Simulation summary

elementary step PF₂* → PF* + F* at the Al/Ir-terminated (110) surface of IrAl
functional: harmonic transition-state theory on optB88-vdW//rev-vdW-DF2
remark: the same calculation in rev-vdW-DF2 missed its lab check on barriers; an adsorbate has partly split; the saddle has no imaginary mode on a rigid slab; an earlier saddle may be higher
log10 k_b (s⁻¹ per site, unit coverages) at 300 °C: 10.6

surface step [Al(C₂H₅)₂(acac)]_ads → [Al(C₂H₅)₂]_ads + [acac]_ads on the Al/Ni-terminated (110) facet of NiAl, acac: acetylacetonate
functional: harmonic transition-state theory on RPBE//rev-vdW-DF2
remark: DFT didn't follow the whole path
log10 k_b (s⁻¹ per site, unit coverages) at 300 °C: -2.8
log10 of the reaction probability per gas-surface collision at 300 °C: -27.2

elementary step MoOBr₂* + * → MoBr₂* + O* on Mo(321)
functional: harmonic transition-state theory on r2SCAN+rVV10//rev-vdW-DF2
remark: the same calculation in rev-vdW-DF2 missed its lab check on barriers; further bonds break past the saddle
log10 k_b (s⁻¹ per site, unit coverages) at 300 °C: 5.7

SiClI_ad → SiI_ad + Cl_ad on IrSi (011) (Si-terminated, axes b < a < c)
functional: harmonic transition-state theory on optB88-vdW//rev-vdW-DF2
remark: the same calculation in rev-vdW-DF2 missed its lab check on barriers; an adsorbate has partly split
log10 k_b (s⁻¹ per site, unit coverages) at 300 °C: 8.5

the reaction Mo(NH2)Cl* + H* → Mo(NH2)* + HCl* on Mo/N-terminated β-Mo2N(001)
functional: harmonic transition-state theory on RPBE//rev-vdW-DF2
remark: the saddle is only one stage's, and another may be higher; DFT didn't follow the whole path
log10 k_b (s⁻¹ per site, unit coverages) at 300 °C: 10.2

reaction TiF4* + Si* → TiF3* + SiF* on Si-terminated C49-TiSi2(021) (axes a < c < b)
functional: harmonic transition-state theory on RPBE//rev-vdW-DF2
remark: the surface itself rearranges; DFT didn't follow the whole path
log10 k_b (s⁻¹ per site, unit coverages) at 300 °C: 3.6

CH₃N(CH₃)CH₂C(CH₃)O* + O* -> CH₃N(CH₃)CH₂C(CH₂)O* + OH* on Cu (111)
functional: harmonic transition-state theory on RPBE//rev-vdW-DF2
log10 k_b (s⁻¹ per site, unit coverages) at 300 °C: 11.2

MoSi₂(101̄1) surface reaction CNH* → CN* + H* (hexagonal crystal structure, Si-terminated slab)
functional: harmonic transition-state theory on optB88-vdW//rev-vdW-DF2
remark: the same calculation in rev-vdW-DF2 missed its lab check on barriers; the surface itself rearranges
log10 k_b (s⁻¹ per site, unit coverages) at 300 °C: 1.3